fluorinated α-Al2O3(0001), with 10.2 F per nm², ligand transfer F* + BCl3 → Cl* + BFCl2, which hands Cl to a top Al atom (originally bonded to 2 O and 2 F), 1.37 nm² cell | RPBE//r2SCAN+rVV10 (remark: r2SCAN+rVV10 missed its lab check on barriers; a lower path may exist; a more strongly bound state lies off this path; the starting site has a lower form) | overall barrier (largest rise from any state to a later one, desorption included): 0.53 eV
HfZrO4 (space group P-1), interstitial Co, an ordered alloy | DD-RSH-CAM (remark: a lower state may be missing; less sure for a partly filled d or f shell; an unsure finite-size correction; the carriers may be the host's own; a charge may not be stable; this method missed its lab check) | transition level above valence band (+5/+3): 0.49 eV | transition level below conduction band (+5/+3): 6.04 eV
reaction of H3PO4 with SiF3–OSiH3 (model compound for SiO2) that cleaves the Si–O linkage in aqueous solution, 1 further explicit water, etchant at 1 mol/L, an alternative to the lowest path found, associative path | PBE0-D3(BJ)/SMD//B3LYP-D4 (remark: this method missed its lab check) | Gibbs energy barrier at 25 °C (largest rise from the reactants or any minimum reached first): 59.9 kJ/mol
an O vacancy near the interface of SiO2 on the polar faces of Al0.25Ga0.75N, 3.0 Å into the amorphous SiO2 from interface 1, the metal face, (0001), of Al0.25Ga0.75N against SiO2, total charge 0, reaction: Si-Si + H2 → Si-H + H-Si | RPBE + transition-state theory with a kT/h prefactor (remark: one path at one site in one model; not checked against measurements) | log10 of the zero-point-corrected forward rate per second (at 125 °C): 5.4 | log10 of the zero-point-corrected forward rate per second (at 400 °C): 8.7 | log10 of the zero-point-corrected reverse rate per second (at 125 °C): -5.5 | log10 of the zero-point-corrected reverse rate per second (at 400 °C): 2.3
lateral S diffusion within the coincidence-lattice interface of Ir(111) on Ti-terminated TiN(111), matched at 16:13 surface cells, rotated by 13.9°, TiN strained by 0.8% and 0.8% | DFT (r2SCAN) (remark: this method missed its lab check; an idealized interface) | activation energy including any defect formation (along [-101]): 3.35 eV | activation energy including any defect formation (along [1-21]): 3.35 eV | activation energy in the easiest direction minus the bulk's: 0.64 eV | activation energy in the easiest direction minus the bulk's, plus the segregation energy: -0.71 eV
amorphous phase of In-Ga-Zn-O with 2:1:1 cation stoichiometry, O atom (neighbours In at 2.04 Å (which has 6 O), Zn at 2.09 Å (5 O), In at 2.23 Å (6 O), In at 2.26 Å (7 O)), defect-free, quenched sample 8, 1 eV broadening, energy scale calibrated to ZnO's measured peak | r2SCAN with a full core hole (remark: not checked against measurements; a learned potential made the glass) | peak cross-section of the O K-edge absorption (1st of 5 peaks): 0.90 Mb | peak cross-section of the O K-edge absorption (2nd of 5 peaks): 0.60 Mb | peak cross-section of the O K-edge absorption (3rd of 5 peaks): 0.71 Mb | peak cross-section of the O K-edge absorption (4th of 5 peaks): 0.72 Mb | peak cross-section of the O K-edge absorption (5th of 5 peaks): 0.39 Mb
tetragonal ordered Mg0.5Zn0.5Se (space group P-4m2, tetragonal), arsenic incorporated on the zinc sublattice (As_Zn), an ordered alloy | hybrid DFT (HSE06) | zero phonon line (hole capture at charge 0): 1.89 eV | relaxation energy (hole capture at charge 0): 1.01 eV | mean phonon energy (hole capture at charge 0): 17 meV | lower bound on the Huang Rhys factor (hole capture at charge 0): 60.3 | classical barrier to nonradiative capture (hole capture at charge 0): 0.19 eV | emission peak if radiative (hole capture at charge 0): 0.89 eV
(101)-oriented α-cristobalite SiO2 with a single-silanol surface concentration of 4.9 × 10¹⁴ cm⁻², Cl atom (in Cl3HMoO2; bonded to Mo; accepting 2 H bonds from O; one of 2 alike) of the adsorbed product of the step O-MoCl4* + H2O2 → O-MoCl3(OOH)* + HCl (earlier: MoCl5 binds at O-H and loses Cl as HCl), coverage 0.61 per nm² | HSE06 ΔSCF on r2SCAN+rVV10 geometries (remark: not checked against measurements; the product may have lower forms) | core-level Cl 2p3/2 binding-energy shift (relative to Cl bonded to H in gaseous HCl): -2.72 eV
clean GaN(10-10), ordered monolayer of the thiol C7H8S (R-SH → RS* + H*, R = benzyl, H* on a surface anion), 3.04 molecules per nm², 1 per cell | rev-vdW-DF2 (remark: this kind of calculation missed its lab check; such tilts were far too large) | tilt of the tails from the surface normal: 54 degrees
clean Al(111) surface, Ti atom (bonded to 4 N, and to 2 Al of the surface) of intact adsorbed Ti(NMe2)4, coverage 0.91 per nm² | PBEsol ΔSCF on r2SCAN+rVV10 geometries (remark: not checked against measurements; partly dissociated, with a bond stretched by over 18%; less sure for a transition metal in a compound) | core-level Ti 2p3/2 binding-energy shift (relative to Ti bonded to 4 N in gaseous Ti(NMe2)4, after adding the adsorbate-free surface's work function): -1.13 eV
zinc-blende GeSi (space group F-43m), Au on Ge's site, ordered model, charge +1 | hybrid DFT (HSE06) (remark: rough, as its electronic state depends on the k-points; rough, as an atom is too loosely held to be harmonic; the force constants are rough) | stretching force constant between Au and Si (the 4 nearest Si): 5.2 eV/Å²
non-crystalline SiOₓ of composition x = 1.5 (Si44O66 cell), reaction Si-Si + HCl → Si-Cl + H-Si of one molecule with one Si-Si bond, at one 2.42 Å bond picked for a low product, with the attacked Si bonded to 2 O and 2 Si, and the leaving Si to 2 O and 2 Si at angles of 102°, 111° and 117° to the bond | r2SCAN+rVV10 (remark: the glass is a bond-switching model; other bonds change too; the highest of 3 saddles) | zero-point correction to the transition-state energy (relative to the free gas and the empty glass): 0.05 eV
HfO2 in the polar orthorhombic Pca2_1 structure with Sr replacing 3.12% of the cations and O vacancies on 1.56% (compensating) and 3.12% (uncompensated) of the O sites, stress-free, one quasi-random Hf31SrO61 cell, uniform polarization reversal through the tetragonal structure | DFT (LDA) (remark: the same calculation in r2SCAN+rVV10 missed its lab check; real films switch at far lower fields) | intrinsic coercive field from the path's steepest slope (forward): 13.9 MV/cm | intrinsic coercive field from the path's steepest slope (backward): 8.8 MV/cm
Al8SbAs7 (space group F-43m), Mn on Al's site, an ordered alloy, on the 16e site with 3 As + 1 Sb neighbours at a mean 2.49 Å | r2SCAN with HSE06 band edges (remark: such peaks were too low in GaN; this method missed its lab check on levels) | emission peak if radiative (hole capture at charge -1): 0.71 eV
the reaction Ta(CH3)3Cl2* → Ta(CH3)2Cl2* + CH3* on Al-terminated Al3Ta(110) precovered with 17.2 H per nm², 1.4 nm² cell | RPBE//rev-vdW-DF2 (remark: the surface itself rearranges; the layer rearranges into a higher form than its reference, and a lower one may exist; the search may have missed a lower arrangement of the layer; may include a further rebuilding of the surface; any barrier to entering the layer is left out; only an estimate, as no saddle converged; DFT didn't follow the whole path) | energy of the transition state relative to the gas-phase reactant: 1.79 eV
cubic Co (cobalt) (space group Fm-3m, cubic), He–vacancy complex, ferromagnetic, vacancies in equilibrium, under 1 bar of He, if no compound forms | RPBE (remark: not checked against measurements) | log10 of the solubility in He atoms per host atom (100 °C): -57.8 | log10 of the solubility in He atoms per host atom (400 °C): -34.7 | log10 of the solubility in He atoms per host atom (800 °C): -24.0
hexagonal BeO (beryllium oxide) (space group P63mc, hexagonal), cleavage along the (0001) plane, wurtzite structure, with a stepped cut in a cell of 5.39 × 5.39 Å at 60° | HSE06 on r2SCAN geometries (remark: not checked against measurements; may depend on the slab's thickness; may be of another magnetic state) | relaxed work of separation (both faces together, for the lowest structure found in r2SCAN): 4.30 J/m²
amorphous phase of In-Ga-Zn-O with 1:1:4 cation stoichiometry, Zn atom (bonded to 4 O at 1.88 to 2.00 Å), defect-free, quenched sample 6 | LAK on r2SCAN geometries (remark: such values missed their lab check; a learned potential made the glass) | quadrupole coupling C_Q of ⁶⁷Zn: -17.5 MHz
4H-SiC (space group P63mc), As on Si's site next to Sc on Si's site, on the hexagonal site of Si and the quasi-cubic site of Si, net spin 1 μB at charge +1 and 0 μB at charge 0 | hybrid DFT (HSE06) | transition level above valence band (+1/0): 0.21 eV | transition level below conduction band (+1/0): 2.93 eV
H2O* → OH* + H* on Ru(10-15) at a DMPD precoverage of 1.2 nm⁻², 1.69 nm² cell, dmpd: 2,4-dimethylpentadienyl | r2SCAN+rVV10//rev-vdW-DF2 (remark: the same calculation in rev-vdW-DF2 missed its lab check on clean surfaces' barriers) | activation barrier from the adsorbed reactant: 0.62 eV | reverse activation barrier from the separately adsorbed products: 1.44 eV
glassy InGaZnO4, In atom (neighbours O at 2.13, 2.14, 2.15, 2.16 and 2.25 Å; nearest metal In at 3.18 Å; 4.89 Å from the defect) at an O vacancy with one H 2.7 Å away (charge 0; as H on metal; the missing O was bonded to 1 In, 1 Ga and 1 Zn; the metals nearest to the vacant site are In at 2.0 Å, Zn at 2.1 Å, Zn at 2.3 Å, Zn at 3.1 Å and In at 3.2 Å) | LAK on r2SCAN geometries (remark: a learned potential made the glass; the structure isn't a minimum in HSE06; it may ionize in a larger cell; this form is never the stable one in HSE06) | net s spin on the atom (in its PAW sphere): 0.009 electrons | net p spin on the atom (in its PAW sphere): 0.003 electrons | net d spin on the atom (in its PAW sphere): 0.000 electrons
Ba-doped, O-deficient tetragonal Hf0.75Zr0.25O2 (P42/nmc) with Ba on 3.12% of cation sites and compensating vacancies on 1.56% of O sites, stress-free, one quasi-random Hf23Zr8BaO63 cell | DFT-PBEsol (remark: the same calculation in r2SCAN+rVV10 missed its lab check; the tetragonal cell is distorted, and is tetragonal only on average) | energy relative to the polar Pca21 phase: 42.1 meV per formula unit
CH3 on Al-terminated RuAl(100) with a preadsorbed CO density of 11.2 × 10¹⁴ cm⁻², 1.07 nm² cell | rev-vdW-DF2 (remark: the layer rearranges into a higher form than its reference, and a lower one may exist) | net Bader charge on the adsorbate: -0.71 e | work function change on adsorption: 0.06 eV | highest harmonic wavenumber of the adsorbate: 3064 cm-1
C2H6 adsorbed on Rh(100) | detailed balance with unit sticking on r2SCAN+rVV10//rev-vdW-DF2 (remark: the same calculation in rev-vdW-DF2 missed its lab check on binding energies) | log10 of the desorption rate constant in s⁻¹ (200 °C): 9.9 | log10 of the desorption rate constant in s⁻¹ (300 °C): 10.5 | log10 of the desorption rate constant in s⁻¹ (400 °C): 11.0
the product complex of the gas-phase ligand exchange WCl5 + GeH4 → WHCl4 + GeH3Cl, doublet | ωB97X-D3(BJ) | W-Cl distance (bond that the reaction breaks): 2.69 Å | W-Cl Mayer bond order (bond that the reaction breaks): 0.34 | Ge-H distance (bond that the reaction breaks): 2.56 Å | Ge-H Mayer bond order (bond that the reaction breaks): 0.04 | W-H distance (bond that the reaction forms): 1.68 Å | W-H Mayer bond order (bond that the reaction forms): 0.88
dissociation of adsorbed SiH4 into adsorbed SiH3 and H on Cl-covered, Si-terminated tetragonal WSi2(112) (8.0 Cl nm⁻²), 1.24 nm² cell | harmonic transition-state theory on optB88-vdW//rev-vdW-DF2 (remark: the same calculation in rev-vdW-DF2 missed its lab check on clean surfaces' barriers; the layer has a lower arrangement that the search missed; the surface itself rearranges; counts from the reactant's rearranged layer; may include a further rebuilding of the surface) | log10 of the reaction probability per collision from the gas (300 °C, if the layer doesn't block it): -15.6
monoclinic zirconium dioxide (space group P21/c, monoclinic), chlorine incorporated on the oxygen sublattice adjacent to yttrium incorporated on the zirconium sublattice (Cl_O–Y_Zr), charge -1, spin 1/2, on the O site with 3 Zr at a mean 2.09 Å, about C1 symmetry, nucleus: Y with 6 O at 2.16 to 2.35 Å and 1 Cl at 2.67 Å, part of the defect, 3.65 Å from the atom with the most spin | r2SCAN on HSE06 geometries (remark: hardly checked against measurements for such a metal; the isotropic part lacks core polarization) | isotropic ⁸⁹Y hyperfine coupling a: 0.35 MHz | axial ⁸⁹Y hyperfine coupling b (A∥ = a + 2b): 0.06 MHz
the reaction Pt(CH3)3(Cp)* + O* → Pt(cyclo[CCHCHCHCH])(CH3)3* + OH* on Pt(111) | rev-vdW-DF2 | C-H distance in the transition state (breaking bond): 1.31 Å | H-O distance in the transition state (forming bond): 1.37 Å | magnitude of the transition state's imaginary frequency (rigid slab): 998 cm-1 | net Bader charge on the adsorbate in the transition state: -0.31 e | zero-point correction to the forward barrier: -0.09 eV
gaseous CoCp(chd), name: (1,3-cyclohexadiene)(cyclopentadienyl)cobalt | binary-encounter-Bethe (BEB) theory on G0W0 levels//ωB97X-D3(BJ) (remark: not checked against measurements) | peak total electron-impact ionization cross section: 32.3 Å² | electron energy at the peak of the ionization cross section: 78 eV
restructured variant of non-crystalline Si3N4 carrying both NH and F, one impact of a neutral 35 eV Ar atom, incident along the normal, on a line that passes 1.77 Å from H 0.7 Å above the top and 1.30 Å from N at the top, slab at 0 K, depths below the host's highest atom, negative above it | r2SCAN molecular dynamics (remark: one trajectory, not a mean; a learned potential made the glass) | depth of the projectile (at 1 fs): -3.12 Å | depth of the projectile (at 6 fs): -2.47 Å | depth of the projectile (at 11 fs): -1.82 Å | depth of the projectile (at 16.3 fs): -1.17 Å | depth of the projectile (at 22.1 fs): -0.54 Å | depth of the projectile (at 29.1 fs): 0.03 Å
rutile-phase TiO2 containing 2 Y and 1 Mo in place of Ti atoms per 16 formula units, lowest arrangement found, stress-free, space group P1, the ideal rutile cell's axes a ≤ b, single domain at 0 K and fixed strain | DFT (LDA) (remark: the same calculation in r2SCAN+rVV10 missed its lab check; the rutile cell is partly reconstructed; the rutile cell can't hold a distortion that may lower it; the cell is polar, so this may be a frozen ferroelectric's response; undoped rutile TiO2 comes out much too soft) | mean static permittivity: 152 | static permittivity along a: 115 | static permittivity along b: 119 | static permittivity along c: 221
gaseous CHFCl, name: chlorofluoromethyl radical | binary-encounter-Bethe (BEB) theory on G0W0 levels//ωB97X-D3(BJ) (remark: not checked against measurements) | electron energy at the peak of the ionization cross section: 84 eV